Calculated properties

Calculations on Ru_Ga in gallium aluminum phosphide GaAl₃P₄ in P4̄3m (chemically ordered alloy) with r2SCAN yield a distance between Ru and its nearest neighbor P in the -2 charge state of 2.35 angstrom and a ruthenium displacement from the lattice site in the -2 charge state of 0.01 angstrom.